Simulation summary

We ran r²SCAN+rVV10 on monoclinic C12H10CdCl2N6S2 [P2/c, monoclinic] and found that its H 1s orbital occupancy per atom is 0.6, its VBM-referenced center of mass of the occupied H 1s partial DOS is -7.09 eV, its S 3p orbital occupancy per atom is 4.3, its VBM-referenced center of mass of the occupied S 3p partial DOS is -1.71 eV, its Cl 3p orbital occupancy per atom is 5.7 and its VBM-referenced center of mass of the occupied Cl 3p partial DOS is -2.24 eV.

We ran r2SCAN on tetragonal Ca2Rh4InSn3 [P-4m2, tetragonal] and found that its Rh 4d orbital occupancy per atom is 8.6, its mean energy of the filled rhodium 4d states measured from the Fermi level is -2.36 eV, its In 5s orbital occupancy per atom is 1.2, its mean energy of the filled indium 5s states measured from the Fermi level is -5.99 eV, its In 5p orbital occupancy per atom is 2.1 and its mean energy of the filled indium 5p states measured from the Fermi level is -3.30 eV.

When cubic Be3Mn4Ge3O12Se [P-43n, cubic] is calculated with r²SCAN+U, the O 2p orbital occupancy per atom is 5.1, the VBM-referenced center of mass of the occupied O 2p partial DOS is -3.53 eV, the Se 4p orbital occupancy per atom is 5.1 and the VBM-referenced center of mass of the occupied Se 4p partial DOS is -1.49 eV.

We ran r²SCAN+rVV10 on TlIn2Br3 [P21/m] and found that its Tl 6s orbital occupancy per atom is 1.9, its VBM-referenced center of mass of the occupied Tl 6s partial DOS is -4.43 eV, its Tl 6p orbital occupancy per atom is 0.9, its In 5s orbital occupancy per atom is 1.7, its VBM-referenced center of mass of the occupied In 5s partial DOS is -2.77 eV and its In 5p orbital occupancy per atom is 1.0.

We ran r²SCAN+rVV10 on La5Si2Bi2 [Cmce] and found that its La 5d orbital occupancy per atom is 2.1, its mean energy of the filled lanthanum 5d states measured from the Fermi level is -1.89 eV, its La 4f orbital occupancy per atom is 0.1, its mean energy of the filled lanthanum 4f states measured from the Fermi level is -1.51 eV, its Si 3p orbital occupancy per atom is 2.9 and its mean energy of the filled silicon 3p states measured from the Fermi level is -2.03 eV.

We ran r2SCAN on Ti3GaC [Cmmm] and found that its Ti 3d orbital occupancy per atom is 2.8, its mean energy of the filled titanium 3d states measured from the Fermi level is -2.12 eV, its Ga 4s orbital occupancy per atom is 1.2, its mean energy of the filled gallium 4s states measured from the Fermi level is -6.86 eV, its Ga 4p orbital occupancy per atom is 2.6 and its mean energy of the filled gallium 4p states measured from the Fermi level is -2.49 eV.

When triclinic C5H5NIBr [P-1, triclinic] is calculated with r²SCAN+rVV10, the C 2p orbital occupancy per atom is 2.6, the VBM-referenced center of mass of the occupied C 2p partial DOS is -5.84 eV, the H 1s orbital occupancy per atom is 0.6, the VBM-referenced center of mass of the occupied H 1s partial DOS is -7.01 eV, the N 2p orbital occupancy per atom is 3.1 and the VBM-referenced center of mass of the occupied N 2p partial DOS is -7.16 eV.

When trigonal LiBaLaBr6 [P-31c, trigonal] is calculated with r²SCAN+rVV10, the Ba 5p orbital occupancy per atom is 6.0, the VBM-referenced center of mass of the occupied Ba 5p partial DOS is -11.02 eV, the La 5d orbital occupancy per atom is 1.6, the La 4f orbital occupancy per atom is 0.2, the VBM-referenced center of mass of the occupied La 4f partial DOS is -0.56 eV and the Br 4p orbital occupancy per atom is 5.6.